optB88-vdW gives TaNb3CN (Cm) a density of states within about 0.2 eV of the Fermi energy of 0.639 states/eV per atom.

PBEsol gives Al3 B4 N1 P6 (R3m, rhombohedral) a ΔH$_f$ of -0.36 eV/atom.